{"compound": "HfO4Zr", "space_group": "Pc", "system": "Y atom occupying a Hf lattice site complexed with a La atom occupying a Zr lattice site (Y_Hf–La_Zr), polar orthorhombic phase, Hf and Zr in alternate (001) planes, charge -1, spin 1/2, about C1 symmetry, nucleus: Zr with 7 O at 2.03 to 2.31 Å, 2.13 Å from the atom with the most spin", "method": "DFT-HSE06", "remark": "this charge is never the stable one; the isotropic part is numerically unsure by about 3 MHz; the isotropic part lacks core polarization", "isotropic ⁹¹Zr hyperfine coupling a [MHz]": 15.4}
{"compound": "monoclinic O2Zr", "system": "F in an interstitial position complexed with a Ga atom occupying a Zr lattice site (F_i–Ga_Zr), charge -1, spin 1/2, about C1 symmetry, nucleus: Zr with 7 O at 2.09 to 2.29 Å and 1 F at 2.15 Å, 2.22 Å from the atom with the most spin", "method": "r2SCAN on HSE06 geometries", "remark": "this charge is never the stable one; the isotropic part is numerically unsure by about 3 MHz; the isotropic part lacks core polarization; in a test radical the isotropic part was over 25% off the all-electron value", "isotropic ⁹¹Zr hyperfine coupling a [MHz]": 11.1}
{"compound": "zircon-type O4SiZr", "system": "Si vacancy defect complexed with a P atom occupying a Si lattice site (Vac_Si–P_Si), charge 0, spin 1/2, about Cs symmetry, nucleus: Zr with 8 O at 2.11 to 2.27 Å, 4.83 Å from the atom with the most spin", "method": "DD-PBE0 on HSE06 geometries", "remark": "the isotropic part is numerically unsure by about 3 MHz; the isotropic part lacks core polarization", "isotropic ⁹¹Zr hyperfine coupling a [MHz]": 0.43}